First-principles data

the gas-phase reaction Co(acac)2 → Co(acac) + acac (acac: acetylacetonato) was studied in PBE0-D3(BJ), where its R(Co-O_LG) in the reactant, LG = leaving group equals 1.932 angstrom, its summed Wiberg-Mayer bond order to the departing ligand equals 0.61, its q_Bader(leaving ligand) in the reactant equals -0.70 e and its electronic dissociation energy to unrelaxed fragments equals 525 kJ mol⁻¹.
the gas-phase reaction Co(dmamp)3 → Co(dmamp)2 + dmamp (dmamp: 1-dimethylamino-2-methyl-2-propoxo) was studied in PBE0-D3(BJ) (remark: a ground state's spin is unsure), where its R(Co-O_LG) in the reactant, LG = leaving group equals 1.785 angstrom, its R(Co-N_LG) in the reactant, LG = leaving group equals 4.705 angstrom, its summed Wiberg-Mayer bond order to the departing ligand equals 0.68, its compliance-based force constant of the bond that breaks equals 300 N/m, its q_Bader(leaving ligand) in the reactant equals -0.57 e and its electronic dissociation energy to unrelaxed fragments equals 325 kJ mol⁻¹.
Within PBE0-D3(BJ), the gas-phase reaction Co(dmamp)2 → Co(dmamp) + dmamp (dmamp: 1-dimethylamino-2-methyl-2-propoxo) is found to have a R(Co-O_LG) in the reactant, LG = leaving group of 1.816 angstrom, a R(Co-N_LG) in the reactant, LG = leaving group of 1.968 angstrom, a summed Wiberg-Mayer bond order to the departing ligand of 0.87, a q_Bader(leaving ligand) in the reactant of -0.53 e and an electronic dissociation energy to unrelaxed fragments of 522 kJ mol⁻¹.
Within PBE0-D3(BJ), the gas-phase reaction Co(dmae)3 → Co(dmae)2 + dmae (dmae: 2-dimethylaminoethoxo) (remark: a ground state's spin is unsure) is found to have a R(Co-O_LG) in the reactant, LG = leaving group of 1.920 angstrom, a R(Co-N_LG) in the reactant, LG = leaving group of 4.355 angstrom, a summed Wiberg-Mayer bond order to the departing ligand of 0.46, a compliance-based force constant of the bond that breaks of 161 N/m, a q_Bader(leaving ligand) in the reactant of -0.68 e and an electronic dissociation energy to unrelaxed fragments of 226 kJ mol⁻¹.
Within PBE0-D3(BJ), the gas-phase reaction Co(dmap)3 → Co(dmap)2 + dmap (dmap: 1-dimethylamino-2-propoxo) (remark: a ground state's spin is unsure) is found to have a R(Co-O_LG) in the reactant, LG = leaving group of 1.917 angstrom, a R(Co-N_LG) in the reactant, LG = leaving group of 4.474 angstrom, a summed Wiberg-Mayer bond order to the departing ligand of 0.46, a compliance-based force constant of the bond that breaks of 169 N/m, a q_Bader(leaving ligand) in the reactant of -0.68 e and an electronic dissociation energy to unrelaxed fragments of 221 kJ mol⁻¹.
the gas-phase reaction CoCp(CO)(thf) → CoCp(CO) + THF (thf: tetrahydrofuran) was studied in PBE0-D3(BJ) (remark: a ground state's spin is unsure), where its R(Co-O_LG) in the reactant, LG = leaving group equals 2.180 angstrom, its summed Wiberg-Mayer bond order to the departing ligand equals 0.16, its compliance-based force constant of the bond that breaks equals 41 N/m, its q_Bader(leaving ligand) in the reactant equals 0.03 e and its electronic dissociation energy to unrelaxed fragments equals 51 kJ mol⁻¹.
the gas-phase reaction Co(CO)2(NO)(OH2) → Co(CO)2(NO) + H2O was studied in PBE0-D3(BJ), where its R(Co-O_LG) in the reactant, LG = leaving group equals 2.172 angstrom, its summed Wiberg-Mayer bond order to the departing ligand equals 0.14, its compliance-based force constant of the bond that breaks equals 58 N/m, its q_Bader(leaving ligand) in the reactant equals 0.05 e and its electronic dissociation energy to unrelaxed fragments equals 62 kJ mol⁻¹.